Simulation summary

With DFT-PBEsol, we obtain for hexagonal CoMoAs2 (P63/mmc, no. 194) a C33 of 352.9 GPa, a C44 of 150.5 GPa, a ν (Hill average) of 0.276, a polycrystalline longitudinal elastic wave velocity vl of 6.168 km s⁻¹, an aggregate shear-wave velocity VS of 3.433 km s⁻¹ and a Debye temperature ΘD from the average sound velocity of 466.5 K.

With r²SCAN+D3(BJ), we obtain for monoclinic VSnTaS6 (Cm, no. 8) an enthalpy of formation of -1.0 eV/atom.

Calculations on rhombohedral CuGeO3 (R3c, no. 161) with PBEsol+SOC yield an electronic DOS in a window of about ±0.2 eV centered on the Fermi energy of 0.449 states/eV per atom, a maximum spin magnetic moment on a single atom of 0.606 Bohr magnetons and a largest single-atom μ_orb (magnitude) of 0.080 Bohr magnetons.

With DFT-HSE06, we obtain for orthorhombic ordered CsMg0.5Zn0.5AgS2 (C222, no. 21) a cell volume per atom of 28 Å³ per atom.

With HSE06+D3(BJ), we obtain for rhombohedral GeTiSe3 (R-3, no. 148) (under 1.5 GPa pressure) (remark: doubtful: a missing or small moment may come from starting with too little spin, or none) a calculated band gap of 0.0 eV.

Calculations on trigonal Nb2C (P-3m1, no. 164) with HSEsol yield an electronic DOS in a window of about ±0.2 eV centered on the Fermi energy of 0.226 states/eV per atom and a Fermi velocity averaged over the Fermi surface of 3.875 10⁵ m/s.

With DFT-PBEsol, we obtain for hexagonal MoIrSi (P-62m, no. 189) an enthalpy of formation of -0.5 eV/atom.

With AM05, we obtain for tetragonal TaMnNiRh (I-4m2, no. 119) (uniaxial [001] strain of +1.5%) a magnetic moment of 0.0 μB per atom.

With PET-OMat-S (machine-learned potential), we obtain for trigonal ordered In4.5Al1.5O (P-3m1, no. 164) a cell volume per atom of 23 Å³ per atom.

Calculations on orthorhombic Al5N3O3 (Pmm2, no. 25) with evGW0@r²SCAN yield a calculated minimum direct band gap of 6.380 eV.

With OFR2, we obtain for monoclinic Ti2CN (C2/m, no. 12) an electronic DOS in a window of about ±0.2 eV centered on the Fermi energy of 0.325 states/eV per atom.

Calculations on Ti2TaNi (P4/mmm) with DFT-PBEsol yield an enthalpy of formation of -0.2 eV/atom.

Calculations on tetragonal AgCu2GaSe4 (I-42m, no. 121) with PET-OMat-S (machine-learned potential) yield an enthalpy of formation of -0.3 eV/atom.

Calculations on H4GeNCl3 (R3) (on the lattice of H4SnNCl3) with DFT-HSE06 yield a calculated minimum direct band gap of 3.769 eV.

With optB86b-vdW, we obtain for V6Cr2Mo3In (Immm) (at 12 GPa) a calculated band gap of 0.0 eV.

Calculations on triclinic CaPb2O5 (P-1, no. 2) with DFT-r2SCAN yield an enthalpy of formation of -1.6 eV/atom.

Calculations on tetragonal ScAuIn5 (P4/mmm, no. 123) (uniaxial [001] strain of -3%) with DFT-r2SCAN yield a lattice constant a of 4.805 Å, a unit-cell edge length c of 7.042 Å, a density of 8.335 g/cc, a nearest-neighbor distance averaged over all atoms of 2.927 Å, a shortest Au nearest-neighbour distance of 2.851 Å and a d_max from Au to its first coordination shell of 2.851 Å.

Calculations on Sr2AlNbO6 (Fm-3m) with r²SCAN+rVV10 (remark: doubtful) yield a harmonic mean of the directional hole effective masses of 1.154 m_e.

With PET-OMat-S (machine-learned potential), we obtain for cubic Fe3IrN (Pm-3m, no. 221) a G_Hill of 63.56 GPa, a VRH-averaged elastic modulus E of 168.5 GPa, a C11 of 267.2 GPa, a C12 of 107.9 GPa, a C44 of 54.62 GPa and a ν (Hill average) of 0.326.

Calculations on C8H4As2 (P21/c) (at 3 GPa) with HSE06+D3(BJ) (remark: doubtful) yield a calculated band gap of 1.2 eV.

With DFT-HSE06, we obtain for a 2D sheet of CrOCl (in-plane uniaxial ε = -0.5%, ⊥ shortest lattice translation) a maximum spin magnetic moment on a single atom of 2.910 Bohr magnetons.

With DFT-PBEsol, we obtain for tetragonal RuPt6Ni (P4/mmm, no. 123) a magnetic moment of 0.1 μB per atom.

Calculations on cubic VWMoMn (F-43m, no. 216) with DFT-HSE06 yield a calculated band gap of 0.0 eV.

Calculations on hexagonal ordered Rb0.5K0.5BaSb (P-6m2, no. 187) with DFT-r2SCAN yield a calculated band gap of 0.7 eV.